## O3-RhNaO2, -4.5% biaxial strain parallel to (0001)
revPBE results
conduction-band effective mass: 0.78 m_0

## ScAlN2 [P3m1], -4.5% biaxial strain in the (0001) plane, other dimensions held
PBEsol results
remark: doubtful
conduction-band effective mass: 0.75 m_0

## HgBeS2 [P-4m2]
PBEsol results
conduction-band effective mass: 0.16 m_0

## rhombohedral TiBaO3, ε = +3% along [0001], all other strain components zero
r²SCAN results
conduction-band effective mass: 1.27 m_0
experiment: unstrained TiBaO3 (phase not stated): electron mass 10 m_e (smallest effective mass, slightly oxygen-deficient)

## anatase (TiO2), +2% biaxial strain parallel to (001)
PBEsol results
conduction-band effective mass: 0.55 m_0
experiment: unstrained TiO2 (anatase, I41/amd): electron mass 1 m_e (single crystal)

## Pb3BaF8 [Pm-3m]
PBEsol results
conduction-band effective mass: 1.01 m_0

## rock-salt SrS [Fm-3m], +3.6% biaxial strain in the (001) plane, other dimensions held
LDA results
remark: doubtful
conduction-band effective mass: 0.42 m_0

## CaZnSe2 [P3m1]
rSCAN results
conduction-band effective mass: 0.17 m_0

## antifluorite Na2Se
PBE results
conduction-band effective mass: 0.23 m_0

## α-Li3Sb
PBE+D3(BJ) results
conduction-band effective mass: 0.27 m_0

## ordered In0.5Al0.5N [R3m], (0001)-plane biaxial strain: +3%, cell clamped out of plane
r²SCAN+rVV10 results
conduction-band effective mass: 0.14 m_0

## cubic CdS [F-43m], at 2 gigapascals
LDA results
conduction-band effective mass: 0.10 m_0
experiment: CdS (P63mc) at ambient pressure: electron mass 0.2 m_e (0 K)

## AlBAs2 [P-4m2]
PBE results
conduction-band effective mass: 0.21 m_0

## ordered Al0.25Sc0.25In0.5N [R-3m]
PBEsol results
conduction-band effective mass: 0.48 m_0

## cubic BAs [F-43m], -2.4% biaxial strain parallel to (111)
PBE+D2 results
conduction-band effective mass: 0.31 m_0

## ordered Mg0.5Zn0.5O [P-6m2], -3% biaxial strain parallel to (0001)
PBEsol+U results
conduction-band effective mass: 0.29 m_0

## ordered Ge0.25Si0.75 [P3m1], +0.8% biaxial strain parallel to (0001)
AM05 results
conduction-band effective mass: 0.28 m_0

## B2AsSb [R3m]
PBE+D3 results
conduction-band effective mass: 0.30 m_0

## B4 ZnO, +1.6% biaxial strain parallel to (0001)
PBE results
conduction-band effective mass: 0.15 m_0
experiment: unstrained ZnO (hexagonal, P63mc): electron mass 0.27 m_e (300 K)

## HfSiC2 [P3m1]
r²SCAN results
conduction-band effective mass: 0.32 m_0

## GaBP2 [P-4m2]
r²SCAN results
conduction-band effective mass: 0.26 m_0

## galena (PbS) [Fm-3m]
TASK results
conduction-band effective mass: 0.21 m_0
experiment: electron mass 0.16 m_e (300 K, n-type, 1-17e17 cm-3, apparent Faraday mass assuming spherical energy surfaces, Faraday rotation)

## NaCsS [P4/nmm], at 1.5 gigapascals
PBEsol results
conduction-band effective mass: 0.59 m_0

## ordered Sc0.5In0.5N [P4/mmm], (1,1) superlattice
r²SCAN results
conduction-band effective mass: 0.13 m_0

## PdLi2O2 [Immm]
LAK results
conduction-band effective mass: 0.97 m_0

## AlGaScN3 [I4mm], under +1.5% shear between [110] and [001]
SCAN results
remark: doubtful
conduction-band effective mass: 0.31 m_0

## zinc-blende AlAs [F-43m], -3.6% uniaxial strain along [110], other dimensions held
PBEsol+D3 results
remark: doubtful
conduction-band effective mass: 0.30 m_0
experiment: unstrained AlAs (F-43m): electron mass 0.71 m_e (low temperature)

## Rb2Te [Fm-3m], constrained to the Rb2Se lattice
PBE results
conduction-band effective mass: 0.30 m_0

## GaYN2 [P-4m2], -2% biaxial strain parallel to (001)
PBE results
conduction-band effective mass: 0.22 m_0

## Zn2MgO3 [I4/mmm], ε = -2.25% along [001], all other strain components zero
MS2 results
conduction-band effective mass: 0.24 m_0

## Al2GaBN4 [I-42m], +0.8% biaxial strain parallel to (100)
PBEsol results
conduction-band effective mass: 0.39 m_0

## Cu2O [Pn-3m]
WC results
conduction-band effective mass: 0.94 m_0
experiment: electron mass 0.99 m_e (cuprite, polaron mass, before polaron correction)